Simulation summary

Within ωB97M-V//ωB97X-D3(BJ), the gas-phase protolysis Pt(MeCp)(CH3)3 + HCOOH → Pt(HCOO)(MeCp)(CH3)2 + CH4 is found to have a transmission coefficient κ (Eckart tunneling, highest TS, 100 °C) of 1.1, a transmission coefficient κ (Eckart tunneling, highest TS, 200 °C) of 1.1, a transmission coefficient κ (Eckart tunneling, highest TS, 300 °C) of 1 and a transmission coefficient κ (Eckart tunneling, highest TS, 400 °C) of 1. the gas-phase addition WOCl4 + BCl3 → W(BCl2O)Cl5 was studied in ωB97M-V//ωB97X-D3(BJ), where its transmission coefficient κ (Eckart tunneling, highest TS, 100 °C) equals 1, its transmission coefficient κ (Eckart tunneling, highest TS, 200 °C) equals 1, its transmission coefficient κ (Eckart tunneling, highest TS, 300 °C) equals 1 and its transmission coefficient κ (Eckart tunneling, highest TS, 400 °C) equals 1. Within ωB97M-V//ωB97X-D3(BJ), the gas-phase reaction Si(OCH3)3(CH2CH2CH3) + B(OH)(OSiH3)2 → Si(OCH3)2(CH2CH2CH3)(OB(OSiH3)2) + CH3OH (second reactant: a molecular model of boron's hydroxyl; surface modeled: silica) is found to have a transmission coefficient κ (Eckart tunneling, highest TS, 100 °C) of 1.1, a transmission coefficient κ (Eckart tunneling, highest TS, 200 °C) of 1, a transmission coefficient κ (Eckart tunneling, highest TS, 300 °C) of 1 and a transmission coefficient κ (Eckart tunneling, highest TS, 400 °C) of 1. Within ωB97M-V//ωB97X-D3(BJ), InCl$_{3}$ + HCOOH → In(HCOO)Cl$_{2}$ + HCl (gas-phase protonolysis) is found to have a transmission coefficient κ (Eckart tunneling, highest TS, 100 °C) of 1, a transmission coefficient κ (Eckart tunneling, highest TS, 200 °C) of 1, a transmission coefficient κ (Eckart tunneling, highest TS, 300 °C) of 1 and a transmission coefficient κ (Eckart tunneling, highest TS, 400 °C) of 1. the abstraction reaction RhCl(CO)$_{2}$ + SiCl$_{3}$ → Rh(CO)$_{2}$ + SiCl$_{4}$ in the gas phase was studied in ωB97M-V//ωB97X-D3(BJ), where its transmission coefficient κ (Eckart tunneling, highest TS, 100 °C) equals 1, its transmission coefficient κ (Eckart tunneling, highest TS, 200 °C) equals 1, its transmission coefficient κ (Eckart tunneling, highest TS, 300 °C) equals 1 and its transmission coefficient κ (Eckart tunneling, highest TS, 400 °C) equals 1. Within ωB97M-V//ωB97X-D3(BJ), the gas-phase silylation SiH3N(CH3)2 + Si2H6 → CH3N(CH3)SiH2SiH3 + SiH4 is found to have a transmission coefficient κ (Eckart tunneling, highest TS, 100 °C) of 1.1, a transmission coefficient κ (Eckart tunneling, highest TS, 200 °C) of 1, a transmission coefficient κ (Eckart tunneling, highest TS, 300 °C) of 1 and a transmission coefficient κ (Eckart tunneling, highest TS, 400 °C) of 1. Within ωB97M-V//ωB97X-D3(BJ), the gas-phase addition MoO2Br2 + SiH2Cl2 → MoO(SiH2ClO)Br2Cl is found to have a transmission coefficient κ (Eckart tunneling, highest TS, 100 °C) of 1, a transmission coefficient κ (Eckart tunneling, highest TS, 200 °C) of 1, a transmission coefficient κ (Eckart tunneling, highest TS, 300 °C) of 1 and a transmission coefficient κ (Eckart tunneling, highest TS, 400 °C) of 1. Within ωB97M-V//ωB97X-D3(BJ), the silyl-transfer reaction ZrCl$_{4}$ + SiHCl$_{3}$ → Zr(SiCl$_{3}$)Cl$_{3}$ + HCl in the gas phase is found to have a transmission coefficient κ (Eckart tunneling, highest TS, 100 °C) of 1.1, a transmission coefficient κ (Eckart tunneling, highest TS, 200 °C) of 1.1, a transmission coefficient κ (Eckart tunneling, highest TS, 300 °C) of 1 and a transmission coefficient κ (Eckart tunneling, highest TS, 400 °C) of 1. Within ωB97M-V//ωB97X-D3(BJ), the silyl-transfer reaction NbCl$_{5}$ + SiH$_{4}$ → Nb(SiH$_{3}$)Cl$_{4}$ + HCl in the gas phase is found to have a transmission coefficient κ (Eckart tunneling, highest TS, 100 °C) of 1, a transmission coefficient κ (Eckart tunneling, highest TS, 200 °C) of 1, a transmission coefficient κ (Eckart tunneling, highest TS, 300 °C) of 1 and a transmission coefficient κ (Eckart tunneling, highest TS, 400 °C) of 1. NbBr$_{5}$ + HCl → NbBr$_{4}$Cl + HBr (gas-phase protonolysis) was studied in ωB97M-V//ωB97X-D3(BJ), where its transmission coefficient κ (Eckart tunneling, highest TS, 100 °C) equals 1.3, its transmission coefficient κ (Eckart tunneling, highest TS, 200 °C) equals 1.2, its transmission coefficient κ (Eckart tunneling, highest TS, 300 °C) equals 1.1 and its transmission coefficient κ (Eckart tunneling, highest TS, 400 °C) equals 1.1. Within ωB97M-V//ωB97X-D3(BJ), the gas-phase ligand exchange RhCl(PF3)2 + Si2H6 → RhH(PF3)2 + SiH3SiH2Cl is found to have a transmission coefficient κ (Eckart tunneling, highest TS, 100 °C) of 1, a transmission coefficient κ (Eckart tunneling, highest TS, 200 °C) of 1, a transmission coefficient κ (Eckart tunneling, highest TS, 300 °C) of 1 and a transmission coefficient κ (Eckart tunneling, highest TS, 400 °C) of 1. the gas-phase protolysis Ru(CH3)Cp(CO)2 + CH3OH → Ru(CH3O)Cp(CO)2 + CH4 was studied in ωB97M-V//ωB97X-D3(BJ), where its transmission coefficient κ (Eckart tunneling, highest TS, 100 °C) equals 2.1, its transmission coefficient κ (Eckart tunneling, highest TS, 200 °C) equals 1.6, its transmission coefficient κ (Eckart tunneling, highest TS, 300 °C) equals 1.3 and its transmission coefficient κ (Eckart tunneling, highest TS, 400 °C) equals 1.2. the homogeneous gas reaction in which IrCl(CO)$_{2}$ oxidatively adds H$_{2}$O to afford IrH(OH)Cl(CO)$_{2}$ was studied in ωB97M-V//ωB97X-D3(BJ), where its transmission coefficient κ (Eckart tunneling, highest TS, 100 °C) equals 2.6, its transmission coefficient κ (Eckart tunneling, highest TS, 200 °C) equals 1.8, its transmission coefficient κ (Eckart tunneling, highest TS, 300 °C) equals 1.5 and its transmission coefficient κ (Eckart tunneling, highest TS, 400 °C) equals 1.3. the gas-phase reaction MoOF4 + Si(OOH)(OSiH3)3 → MoO(OOSi(OSiH3)3)F3 + HF (second reactant: a molecular model of a hydroperoxide; surface modeled: silica) was studied in ωB97M-V//ωB97X-D3(BJ) (remark: another of the model's groups binds in the highest saddle, which may lie too low), where its transmission coefficient κ (Eckart tunneling, highest TS, 100 °C) equals 1.3, its transmission coefficient κ (Eckart tunneling, highest TS, 200 °C) equals 1.2, its transmission coefficient κ (Eckart tunneling, highest TS, 300 °C) equals 1.1 and its transmission coefficient κ (Eckart tunneling, highest TS, 400 °C) equals 1.1. Within ωB97M-V//ωB97X-D3(BJ), the gas-phase oxidative addition Pt(CH3)2(cod) + Si2H6 → Pt(SiH3)2(CH3)2(cod) (cod: 1,5-cyclooctadiene) is found to have a transmission coefficient κ (Eckart tunneling, highest TS, 100 °C) of 1, a transmission coefficient κ (Eckart tunneling, highest TS, 200 °C) of 1, a transmission coefficient κ (Eckart tunneling, highest TS, 300 °C) of 1 and a transmission coefficient κ (Eckart tunneling, highest TS, 400 °C) of 1. Within ωB97M-V//ωB97X-D3(BJ), the silyl-transfer reaction HfF$_{4}$ + SiH$_{4}$ → Hf(SiH$_{3}$)F$_{3}$ + HF in the gas phase is found to have a transmission coefficient κ (Eckart tunneling, highest TS, 100 °C) of 1, a transmission coefficient κ (Eckart tunneling, highest TS, 200 °C) of 1, a transmission coefficient κ (Eckart tunneling, highest TS, 300 °C) of 1 and a transmission coefficient κ (Eckart tunneling, highest TS, 400 °C) of 1. the gas-phase reaction SiCl3(CH2CH2CH3) + cyclo[NHSiH2NHSiH2] → SiCl2(CH2CH2CH3)(NHSiH2NHSiH2Cl) (second reactant: a molecular model of a silazane ring of two Si; surface modeled: silicon nitride) was studied in ωB97M-V//ωB97X-D3(BJ), where its transmission coefficient κ (Eckart tunneling, highest TS, 100 °C) equals 1, its transmission coefficient κ (Eckart tunneling, highest TS, 200 °C) equals 1, its transmission coefficient κ (Eckart tunneling, highest TS, 300 °C) equals 1 and its transmission coefficient κ (Eckart tunneling, highest TS, 400 °C) equals 1. Within ωB97M-V//ωB97X-D3(BJ), NbF$_{5}$ + H$_{2}$O$_{2}$ → Nb(OOH)F$_{4}$ + HF (gas-phase protonolysis) is found to have a transmission coefficient κ (Eckart tunneling, highest TS, 100 °C) of 1.2, a transmission coefficient κ (Eckart tunneling, highest TS, 200 °C) of 1.1, a transmission coefficient κ (Eckart tunneling, highest TS, 300 °C) of 1.1 and a transmission coefficient κ (Eckart tunneling, highest TS, 400 °C) of 1.1. the homogeneous gas reaction in which Co(CO)$_{2}$(NO) oxidatively adds HCl to afford CoHCl(CO)$_{2}$(NO) was studied in ωB97M-V//ωB97X-D3(BJ) (remark: spin-contaminated), where its transmission coefficient κ (Eckart tunneling, highest TS, 100 °C) equals 1.4, its transmission coefficient κ (Eckart tunneling, highest TS, 200 °C) equals 1.3, its transmission coefficient κ (Eckart tunneling, highest TS, 300 °C) equals 1.2 and its transmission coefficient κ (Eckart tunneling, highest TS, 400 °C) equals 1.1. Within ωB97M-V//ωB97X-D3(BJ), AlH(CH$_{3}$)$_{2}$ + HI → AlH(CH$_{3}$)I + CH$_{4}$ (gas-phase protonolysis) is found to have a transmission coefficient κ (Eckart tunneling, highest TS, 100 °C) of 1.2, a transmission coefficient κ (Eckart tunneling, highest TS, 200 °C) of 1.1, a transmission coefficient κ (Eckart tunneling, highest TS, 300 °C) of 1.1 and a transmission coefficient κ (Eckart tunneling, highest TS, 400 °C) of 1.1. Within ωB97M-V//ωB97X-D3(BJ), the gas-phase ligand exchange Ir(acac)(CO)2 + SiH3N(CH3)2 → Ir(N(CH3)2)(CO)2 + SiH3OC(CH3)(CHC(CH3)(O)) (acac: acetylacetonate) is found to have a transmission coefficient κ (Eckart tunneling, highest TS, 100 °C) of 1, a transmission coefficient κ (Eckart tunneling, highest TS, 200 °C) of 1, a transmission coefficient κ (Eckart tunneling, highest TS, 300 °C) of 1 and a transmission coefficient κ (Eckart tunneling, highest TS, 400 °C) of 1. the gas-phase reaction HfCpCl3 + C6H5OH → Hf(OC6H5)CpCl2 + HCl (second reactant: a molecular model of a phenolic hydroxyl; surface modeled: an oxidised carbon mask, or a resist) was studied in ωB97M-V//ωB97X-D3(BJ), where its transmission coefficient κ (Eckart tunneling, highest TS, 100 °C) equals 1, its transmission coefficient κ (Eckart tunneling, highest TS, 200 °C) equals 1, its transmission coefficient κ (Eckart tunneling, highest TS, 300 °C) equals 1 and its transmission coefficient κ (Eckart tunneling, highest TS, 400 °C) equals 1. Within ωB97M-V//ωB97X-D3(BJ), the bimolecular gas-phase exchange MoI$_{4}$ + SiH$_{2}$Cl$_{2}$ → MoClI$_{3}$ + SiH$_{2}$ClI is found to have a transmission coefficient κ (Eckart tunneling, highest TS, 100 °C) of 1, a transmission coefficient κ (Eckart tunneling, highest TS, 200 °C) of 1, a transmission coefficient κ (Eckart tunneling, highest TS, 300 °C) of 1 and a transmission coefficient κ (Eckart tunneling, highest TS, 400 °C) of 1. the gas-phase ligand exchange MoH2Cp2 + SiH2Cl2 → MoHCp2Cl + SiH3Cl was studied in ωB97M-V//ωB97X-D3(BJ), where its transmission coefficient κ (Eckart tunneling, highest TS, 100 °C) equals 1, its transmission coefficient κ (Eckart tunneling, highest TS, 200 °C) equals 1, its transmission coefficient κ (Eckart tunneling, highest TS, 300 °C) equals 1 and its transmission coefficient κ (Eckart tunneling, highest TS, 400 °C) equals 1. the gas-phase ligand exchange MoO2F2 + SiH2Cl2 → MoH(O)2F + SiHCl2F was studied in ωB97M-V//ωB97X-D3(BJ), where its transmission coefficient κ (Eckart tunneling, highest TS, 100 °C) equals 1, its transmission coefficient κ (Eckart tunneling, highest TS, 200 °C) equals 1, its transmission coefficient κ (Eckart tunneling, highest TS, 300 °C) equals 1 and its transmission coefficient κ (Eckart tunneling, highest TS, 400 °C) equals 1. Within ωB97M-V//ωB97X-D3(BJ), the gas-phase ligand exchange Rh(C2H4)2Cp + AlH3 → RhH(C2H4)2 + AlH2Cp is found to have a transmission coefficient κ (Eckart tunneling, highest TS, 100 °C) of 1, a transmission coefficient κ (Eckart tunneling, highest TS, 200 °C) of 1, a transmission coefficient κ (Eckart tunneling, highest TS, 300 °C) of 1 and a transmission coefficient κ (Eckart tunneling, highest TS, 400 °C) of 1. MoF$_{6}$ + CH$_{3}$OH → Mo(CH$_{3}$O)F$_{5}$ + HF (gas-phase protonolysis) was studied in ωB97M-V//ωB97X-D3(BJ), where its transmission coefficient κ (Eckart tunneling, highest TS, 100 °C) equals 1.1, its transmission coefficient κ (Eckart tunneling, highest TS, 200 °C) equals 1.1, its transmission coefficient κ (Eckart tunneling, highest TS, 300 °C) equals 1.1 and its transmission coefficient κ (Eckart tunneling, highest TS, 400 °C) equals 1. Within ωB97M-V//ωB97X-D3(BJ), TiF$_{4}$ + N$_{2}$H$_{4}$ → Ti(NH$_{2}$NH)F$_{3}$ + HF (gas-phase protonolysis) is found to have a transmission coefficient κ (Eckart tunneling, highest TS, 100 °C) of 1, a transmission coefficient κ (Eckart tunneling, highest TS, 200 °C) of 1, a transmission coefficient κ (Eckart tunneling, highest TS, 300 °C) of 1 and a transmission coefficient κ (Eckart tunneling, highest TS, 400 °C) of 1. Within ωB97M-V//ωB97X-D3(BJ), the gas-phase protolysis WH2Cp2 + HCl → WH2CpCl + CpH is found to have a transmission coefficient κ (Eckart tunneling, highest TS, 100 °C) of 1, a transmission coefficient κ (Eckart tunneling, highest TS, 200 °C) of 1, a transmission coefficient κ (Eckart tunneling, highest TS, 300 °C) of 1 and a transmission coefficient κ (Eckart tunneling, highest TS, 400 °C) of 1. MoO$_{2}$Br$_{2}$ + HCOOH → MoO$_{2}$(HCOO)Br + HBr (gas-phase protonolysis) was studied in ωB97M-V//ωB97X-D3(BJ), where its transmission coefficient κ (Eckart tunneling, highest TS, 100 °C) equals 1, its transmission coefficient κ (Eckart tunneling, highest TS, 200 °C) equals 1, its transmission coefficient κ (Eckart tunneling, highest TS, 300 °C) equals 1 and its transmission coefficient κ (Eckart tunneling, highest TS, 400 °C) equals 1. Within ωB97M-V//ωB97X-D3(BJ), SiH(CH$_{3}$)$_{3}$ + HCl → SiHCl(CH$_{3}$)$_{2}$ + CH$_{4}$ (gas-phase protonolysis) is found to have a transmission coefficient κ (Eckart tunneling, highest TS, 100 °C) of 1.1, a transmission coefficient κ (Eckart tunneling, highest TS, 200 °C) of 1.1, a transmission coefficient κ (Eckart tunneling, highest TS, 300 °C) of 1.1 and a transmission coefficient κ (Eckart tunneling, highest TS, 400 °C) of 1. Within ωB97M-V//ωB97X-D3(BJ), the gas-phase reaction MoOCl4 + B(OH)(OSiH3)2 → MoO(OB(OSiH3)2)Cl3 + HCl (second reactant: a molecular model of boron's hydroxyl; surface modeled: silica) is found to have a transmission coefficient κ (Eckart tunneling, highest TS, 100 °C) of 1.6, a transmission coefficient κ (Eckart tunneling, highest TS, 200 °C) of 1.3, a transmission coefficient κ (Eckart tunneling, highest TS, 300 °C) of 1.2 and a transmission coefficient κ (Eckart tunneling, highest TS, 400 °C) of 1.2.